Simulation summary

KBiP2S6 (P21), at 300 K / DFT-r2SCAN / κL: 0.51 W/m-K / isotopically pure κph: 0.51 W/m-K / polycrystalline lattice thermal conductivity (100 nm grain size): 0.43 W/m-K / lattice thermal diffusivity αL: 0.35 mm²/s / isochoric volumetric heat capacity: 1.43 MJ/(m³ K) / heat-capacity-weighted anharmonic linewidth-to-frequency ratio in percent: 4.4
double perovskite MnCoY₂O₆, at 300 kelvin / r2SCAN+U / κL: 6.7 W/m-K / isotopically pure κph: 6.7 W/m-K / polycrystalline lattice thermal conductivity (100 nm grain size): 4.4 W/m-K / lattice thermal diffusivity αL: 2.3 mm²/s / isochoric volumetric heat capacity: 2.94 MJ/(m³ K) / heat-capacity-weighted anharmonic linewidth-to-frequency ratio in percent: 1.7
P₂Te₂O₉ (Cc, No. 9), at 600 kelvin / DFT-r2SCAN / κL: 1.4 W/m-K / isotopically pure κph: 1.4 W/m-K / polycrystalline lattice thermal conductivity (100 nm grain size): 1.3 W/m-K / lattice thermal diffusivity αL: 0.51 mm²/s / isochoric volumetric heat capacity: 2.75 MJ/(m³ K) / heat-capacity-weighted anharmonic linewidth-to-frequency ratio in percent: 5.6
TiPr₂O₅ (Pnma, No. 62), at 600 kelvin / DFT-r2SCAN / lattice thermal conductivity (κl) along [100]: 2.1 W/m-K / κ_lat (b axis): 3.9 W/m-K / lattice thermal conductivity κl in the c direction: 1.9 W/m-K